1. LaPd5Al2 (space group I4/mmm): HSE06 hybrid DFT density of states within about 0.2 eV of the Fermi energy 0.244 states/eV per atom
2. Ti4CuAl3 (space group P3m1): DFT (PBEsol) density of states within about 0.2 eV of the Fermi energy 0.865 states/eV per atom
3. YZrAu2Ge2 (space group P3m1): HSE06 hybrid DFT density of states within about 0.2 eV of the Fermi energy 0.440 states/eV per atom
4. NiTi (space group P21/m), +2% [100] uniaxial strain, lateral dimensions fixed: DFT-LDA density of states within about 0.2 eV of the Fermi energy 0.800 states/eV per atom, mean Fermi velocity ⟨v_F⟩ 1.965 10⁵ m/s, E(ε) − E(0) 3.460 meV/atom, uniaxial stress σ (positive in tension) 4.079 GPa
5. Hf4C2AsTe (space group P-6m2): optB88-vdW density of states within about 0.2 eV of the Fermi energy 0.313 states/eV per atom
6. MoAu6Al (space group P4/mmm): r2SCAN meta-GGA (remark: not the ground state) density of states within about 0.2 eV of the Fermi energy 0.406 states/eV per atom, spin polarization near the Fermi level -28.06 %, maximum local spin moment 2.705 μB
7. ZrV2S3Se3 (space group P3m1): r2SCAN+D3(BJ)+SOC density of states within about 0.2 eV of the Fermi energy 0.460 states/eV per atom, maximum local spin moment 1.355 μB, highest atom-resolved orbital moment m_L in absolute value 0.022 μB
8. Mn4Pt3Ni (space group P4/mmm), in the Mn4Co3Ni lattice: DFT (PBEsol) density of states within about 0.2 eV of the Fermi energy 0.891 states/eV per atom, spin polarization near the Fermi level -1.55 %, maximum local spin moment 3.307 μB
9. TaRu3RhAl3 (space group Amm2): r2SCAN meta-GGA density of states within about 0.2 eV of the Fermi energy 0.293 states/eV per atom
10. YbCd2Sb2 (space group P-3m1): DFT (PBEsol) density of states within about 0.2 eV of the Fermi energy 1.103 states/eV per atom
11. MnLi5 (space group Cmmm), in the MnPt5 lattice: DFT (PBEsol) density of states within about 0.2 eV of the Fermi energy 0.632 states/eV per atom, spin polarization near the Fermi level -38.26 %, maximum local spin moment 3.900 μB
12. Mo2Cr3Fe (space group R-3m), at a pressure of 4 GPa: SCAN density of states within about 0.2 eV of the Fermi energy 1.275 states/eV per atom
13. TiPd4 (space group I4/m): HSE06 hybrid DFT density of states within about 0.2 eV of the Fermi energy 0.727 states/eV per atom
14. Ta3In (space group P4/mmm), +2.4% biaxial strain in the (100) plane, other dimensions held: HSE06 hybrid DFT density of states within about 0.2 eV of the Fermi energy 0.454 states/eV per atom, mean Fermi velocity ⟨v_F⟩ 4.215 10⁵ m/s, E(ε) − E(0) 23.31 meV/atom, direction-averaged in-plane stress σ_ip (positive for tension) 7.807 GPa
15. PtNiCu2 (space group P4/mmm): HSE06 hybrid DFT density of states within about 0.2 eV of the Fermi energy 0.405 states/eV per atom
16. La5Te (space group P4/mmm): HSE06 hybrid DFT density of states within about 0.2 eV of the Fermi energy 0.886 states/eV per atom
17. ZrPt3B (space group Pm-3m): r2SCAN meta-GGA density of states within about 0.2 eV of the Fermi energy 0.830 states/eV per atom
18. Pd3SnSe5 (space group R3): r2SCAN meta-GGA density of states within about 0.2 eV of the Fermi energy 0.391 states/eV per atom, G_VRH 19.49 GPa, aggregate Young's modulus Y (VRH) 52.78 GPa, elastic constant C11 94.55 GPa, elastic constant C12 50.33 GPa, elastic constant C13 44.71 GPa
19. Sc2HfIr2 (space group P-3m1): DFT-LDA density of states within about 0.2 eV of the Fermi energy 0.601 states/eV per atom
20. CaTiIr2Ge (space group I-4m2): optPBE-vdW density of states within about 0.2 eV of the Fermi energy 0.705 states/eV per atom
21. NiPt2Cu (space group Pmmm): DFT (PBEsol) density of states within about 0.2 eV of the Fermi energy 1.163 states/eV per atom, mean Fermi velocity ⟨v_F⟩ 2.897 10⁵ m/s, spin polarization near the Fermi level -46.01 %, G_VRH 85.27 GPa, aggregate Young's modulus Y (VRH) 228.7 GPa, maximum local spin moment 0.784 μB
22. ZnLaPtAu (space group R3m), in the MgLaPtAu lattice: HSE06 hybrid DFT density of states within about 0.2 eV of the Fermi energy 0.382 states/eV per atom, mean Fermi velocity ⟨v_F⟩ 7.243 10⁵ m/s
23. In2GaN2As (space group P3m1), +1.5% shear strain between [1-100] and [11-20]: HSE06 hybrid DFT density of states within about 0.2 eV of the Fermi energy 0.061 states/eV per atom, E(ε) − E(0) 0.655 meV/atom, stress in shear 0.782 GPa
24. La3ScO (space group Pm-3m): HSE06 hybrid DFT density of states within about 0.2 eV of the Fermi energy 0.752 states/eV per atom, G_VRH 31.41 GPa, aggregate Young's modulus Y (VRH) 79.69 GPa, elastic constant C11 90.56 GPa, elastic constant C12 40.88 GPa, elastic constant C44 36.74 GPa